Within DD-PBE0 on HSE06 geometries, an Y-on-Hf substitution neighboring an Y-on-Zr substitution in ordered Hf0.5Zr0.5O2 (space group Pc, No. 7) (polar orthorhombic phase, Hf and Zr in alternate (001) planes, charge -1, spin 1/2, about C1 symmetry, nucleus: Zr with 7 O at 1.98 to 2.26 Å, 3.09 Å from the atom with the most spin) (remark: this charge is never the stable one; the isotropic part lacks core polarization) is found to have an axial ⁹¹Zr hyperfine coupling b (A∥ = a + 2b) of -0.27 MHz.

Within PBEsol, random substitution of copper by titanium in cubic Cu (space group Fm-3m, No. 225) (12.0 per 100 lattice sites) is found to have a root-mean-square displacement of the atoms from their lattice sites of 0.07 Å and a largest principal strain against the perfect crystal at equal volume (in any cell, uncertain by up to 2 points) of 0.4 %.